compound  symmetry  case  method  result  experimental value
GaAl3AsSb3  P3m1  -1.2% uniaxial strain along [0001]  PBEsol  min. optical phonon freq. at Γ (imag. as negative) 37.91 1/cm  -
Ba2Mn2O8Sr  R-3m  -  HSE06  min. optical phonon freq. at Γ (imag. as negative) -51.00 1/cm  -
CdGa4SSb4  R3m  -  r2SCAN  min. optical phonon freq. at Γ (imag. as negative) 31.28 1/cm; κl,avg (300 K) 12.03 W m-1 K-1; in-plane (⊥ c) lattice thermal conductivity at 300 K 13.73 W m-1 K-1; average κL at 300 K (isotopically pure) 12.24 W m-1 K-1  -
cotunnite HfO2  Pnma  -1.2% biaxial strain in the (001) plane  r2SCAN  min. optical phonon freq. at Γ (imag. as negative) 84.25 1/cm; average ε∞ 5.313; mean long-wavelength refractive index 2.305  unstrained HfO2 (phase not stated): electronic permittivity = 4 (refractive index squared), refractive index = 2.122 (at 589 nm)